Simulation summary

- orthorhombic MoV2B4(100) in Immm, orthorhombic, thickness t = 4.5 Å: DFT (PBEsol) workfunction 4.75 eV
- Co4TiGe6, film with its surfaces parallel to the (100) planes, roughly 9 angstroms thick, using the ordered phase's crystallographic axes, outermost cobalt atoms replaced by iridium: DFT (r2SCAN) workfunction 4.90 eV
- monoclinic SnIrS4 in P2/m, monoclinic, 2D sheet, number of layers: 1: optB88-vdW workfunction 6.45 eV
- monoclinic Ge2SbTe4(110) in C2/m, monoclinic, thickness t = 11.6 Å: hybrid DFT (HSE06) workfunction 4.59 eV
- monoclinic RuLiO3(001) in P2_1/m, monoclinic, thickness t = 21.3 Å: DFT (LDA) workfunction 6.17 eV
- monoclinic MoZrTi2Se8 in C2/m, monoclinic, 2D sheet, N = 2 layers: HSEsol (remark: doubtful: this k-mesh is coarse for a metal) workfunction 5.73 eV
- Al2GaNiPd2Hf3, film with its surfaces parallel to the (010) planes, approximately 12 Å in thickness, {10-10}-oriented in the parent hexagonal frame, gold in place of the outermost palladium: DFT (r2SCAN) workfunction 4.26 eV
- Sn2In2Mg5, film with its surfaces parallel to the (001) planes, roughly 12 angstroms thick, using the ordered phase's crystallographic axes, outermost indium atoms replaced by cadmium: HISS workfunction 3.72 eV
- monoclinic VMo3Se7Te in Cm, monoclinic, 2D sheet, number of layers: 1: r2SCAN+D3(BJ)-ATM (remark: doubtful) workfunction 5.57 eV
- hexagonal Zr2Hf(10-10) in P6/mmm, hexagonal, thickness t = 17.1 Å: DFT (r2SCAN) workfunction 3.19 eV
- MoTi2Mg, film with its surfaces parallel to the (110) planes, ~9 Å thick, indexed on the ordered crystal's axes: DFT (PBEsol) workfunction 4.32 eV
- rhombohedral Au6SrSi(11-20) in R-3m, rhombohedral, thickness t = 10.1 Å: hybrid DFT (HSE06) workfunction 4.52 eV
- tetragonal Au3BaSi(100) in I4mm, tetragonal, thickness t = 7.0 Å: HSEsol+SOC workfunction 3.60 eV
- MoV2Ti, film with its surfaces parallel to the (110) planes, approximately 9 Å thick, with Ta on the outermost Ti sites: DFT (r2SCAN) workfunction 4.80 eV
- orthorhombic MoTi(010) in Pmmn, orthorhombic, thickness t = 11.0 Å: hybrid DFT (HSE06) workfunction 3.36 eV
- Mn3Fe4Co2Ni in Pmmm, (110) surface, 4.0 Å film: hybrid DFT (HSE06) (remark: doubtful) workfunction 4.58 eV
- tetragonal In2PdRhLa(100) in P4/nmm, tetragonal, thickness t = 4.5 Å: vdW-DF3-opt1 workfunction 3.68 eV
- cubic IrSr2(110) in Fm-3m, cubic, thickness t = 12.6 Å: hybrid DFT (HSE06) workfunction 2.83 eV
- monoclinic ZnAgNiLa2(001) in P2_1/m, monoclinic, thickness t = 20.7 Å: SG4 workfunction 2.83 eV
- Sc2N, film with its surfaces parallel to the (001) planes, approximately 7 Å thick, with Al on the outermost Sc sites: hybrid DFT (HSE06) workfunction 3.00 eV
- NiS2, film with its surfaces parallel to the (100) planes, approximately 9 Å thick, with Se on the outermost S sites: hybrid DFT (HSE06) workfunction 5.05 eV
- tetragonal Ag2MgBa3(110) in P4/mmm, tetragonal, thickness t = 11.4 Å: DFT (r2SCAN) workfunction 2.33 eV
- Sr2MgZn in Fm-3m, (110) surface, 8.4 Å film: r2SCAN+D3(BJ)-ATM workfunction 2.89 eV
- tetragonal Al4RhRu3(100) in I4/mmm, tetragonal, thickness t = 8.4 Å: HISS workfunction 4.89 eV
- trigonal Ni2LaMgSi2(11-20) in P-3m1, trigonal, thickness t = 8.2 Å: hybrid DFT (HSE06) workfunction 3.86 eV
- FeCo3Ga2 in P4/mmm, (101) surface, 10.8 Å film: vdW-DF-cx workfunction 4.04 eV
- trigonal Cu2Rh(0001) in P-3m1, trigonal, thickness t = 12.5 Å: hybrid DFT (HSE06) (remark: doubtful) workfunction 4.84 eV
- tetragonal MoTa4(100) in I4/m, tetragonal, thickness t = 14.6 Å: DFT (r2SCAN) workfunction 4.03 eV
- orthorhombic RhLaGe2(001) in Cmcm, orthorhombic, thickness t = 8.7 Å: vdW-DF2 workfunction 3.81 eV
- Ga2Nb3Ti, film with its surfaces parallel to the (010) planes, roughly 13 angstroms thick, using the ordered phase's crystallographic axes, outermost gallium atoms replaced by aluminum: hybrid DFT (HSE06) workfunction 4.52 eV
- Ni2V4P3, film with its surfaces parallel to the (010) planes, approximately 10 Å in thickness, {10-10}-oriented in the parent hexagonal frame, niobium in place of the outermost vanadium: HSEsol workfunction 3.84 eV
- orthorhombic Cu2Pt3Co(110) in Pmm2, orthorhombic, thickness t = 4.3 Å: DFT (r2SCAN) workfunction 5.30 eV